{"formula": "MgCdSi₂S₆", "sg": "R3", "xc": "mBEEF", "hole effective mass (harmonic mean over directions) [m_e]": 0.735, "mixing energy relative to MgSiS₃ and CdSiS₃ in the R3̄ structure [meV/atom]": 6.539}
{"formula": "V₅RuGa₂", "sg": "P4̄m2", "xc": "r2SCAN meta-GGA", "volume [Å^3/atom]": 13}
{"formula": "CsBaCl₃", "sg": "P4/mbm", "xc": "r2SCAN meta-GGA", "remark": "without LO-TO splitting", "maximum zone-center phonon frequency (no LO-TO splitting) [cm^-1]": 219}
{"formula": "WN", "sg": "P-62m", "case": "on the lattice of TaN", "xc": "r2SCAN meta-GGA", "out-of-plane (c-axis) ρλ product [10⁻¹⁶ Ω m²]": 6.696}